Simulation summary

CaNiSn in I41md was studied in DFT-r2SCAN, where its total magnetic moment per atom equals 0.00 Bohr magnetons per atom. Within DFT-r2SCAN, Sb2O5 in I-4 is found to have a D_calc of 4.30 g/cm^3, an energy relative to competing phases of 196 meV atom⁻¹ and a cohesive energy of the solid of 3.98 eV per atom. In experiments on Sb2O5 (C2/c), the density is 6.7 g/cm³. In experiments on Sb2O5 (cubic), the cohesive energy is 4.0952 eV per atom (0 K). BiBrCaO2 in P21/m was studied in r2SCAN+rVV10, where its enthalpy of formation equals -2.16 eV per atom. PbSrTe2 in R-3m was studied in DFT-r2SCAN, where its volume per atom equals 36.5 Å3/atom. Within DFT-r2SCAN, BeH6V2 in Immm is found to have a D_calc of 3.62 g/cm^3, an energy relative to competing phases of 174 meV atom⁻¹, a cohesive energy of the solid of 3.06 eV per atom and an electronic density of states at the Fermi level N(EF) of 0.17 per eV per atom. PbCl2 in Fm-3m was studied in DFT-r2SCAN, where its enthalpy of formation equals -1.38 eV per atom. Experiment gives PbCl2 (C23, Pnma) a formation enthalpy of -359.1 kJ/mol (298 K). CaH5IrMg in P4/nmm was studied in DFT-HSE06, where its theoretical bandgap energy equals 1.36 eV. Within DFT-HSE06, Ba3O11Sr3Ta2 in P1 is found to have a theoretical bandgap energy of 4.58 eV. Mg5MnNiO8 in Immm was studied in r2SCAN+rVV10, where its highest magnetic moment on any atom equals 2.54 Bohr magnetons, its μ_0M_s equals 0.00 T and its energy of the lowest non-ferromagnetic order relative to the ferromagnetic state equals -13 meV per magnetic atom. Within r2SCAN+U, Mn2SiO4 (manganese orthosilicate) in Pnma is found to have an enthalpy of formation of -2.53 eV per atom. As measured, it has a formation enthalpy of -1730.5 kJ/mol (298 K). CsNaO in Cmcm was studied in DFT-r2SCAN, where its volume per atom equals 25.5 Å3/atom. Within DFT-r2SCAN, C3MoTa2W in R3m (non-spin-polarized) is found to have a D_calc of 13.73 g/cm^3, a cohesive energy of the solid of 7.89 eV per atom and an electronic density of states at the Fermi level N(EF) of 0.334 per eV per atom. Within DFT-HSE06, KMgPO4 (potassium magnesium phosphate) in I-4 is found to have an enthalpy of formation of -2.58 eV per atom. Within DFT-HSE06, RbHgCl3 in Pm-3m is found to have a theoretical bandgap energy of 0.51 eV. HfMg2Se4 in Cmmm was studied in DFT-r2SCAN, where its total magnetic moment per atom equals 0.00 Bohr magnetons per atom. ClF5Na4 in R-3m was studied in DFT-HSE06, where its theoretical bandgap energy equals 3.91 eV. Within r2SCAN+rVV10, LiBO2 in P21 is found to have a bulk modulus of 64 GPa. AsAt3Ba3 in Pmmm was studied in DFT-r2SCAN, where its ε_elec from r2SCAN equals 4.81. Within DFT-HSE06, AsO6ScSr2 in Fm-3m is found to have a theoretical minimum direct band gap of 5.44 eV, a D_calc of 5.49 g/cm^3 and an energy relative to competing phases of 40 meV atom⁻¹. Cl3F10K3Sn5 in Cmcm was studied in r2SCAN+rVV10, where its vacuum level offset ΔE_vac between the two sides of an isolated layer equals 0.00 eV. Within r2SCAN+rVV10, rock salt europium selenide is found to have a highest magnetic moment on any atom of 6.83 Bohr magnetons, a μ_0M_s of 1.45 T, an absolute spin polarisation at the Fermi level of 93 % and an energy of the lowest non-ferromagnetic order relative to the ferromagnetic state of 22 meV per magnetic atom. When EuSe (Fm-3m) is measured, the ordered moment is 6.96 μB (NaCl type, for Eu, extrapolated to 0 K) and the saturation magnetisation is 1.32 T. Within r2SCAN+rVV10, tetragonal potassium hexachlororhenate in P4/mnc is found to have a D_calc of 3.44 g/cm^3, an energy relative to competing phases of -103 meV atom⁻¹ and a cohesive energy of the solid of 3.60 eV per atom. When K2ReCl6 (Fm-3m) is measured, the density is 3.34 g/cm³. Within r2SCAN+rVV10, KNiP in P63/mmc is found to have a volume per atom of 21.1 Å3/atom. Within DFT-r2SCAN, NbB3 in P6/mmm is found to have a volume per atom of 9.8 Å3/atom.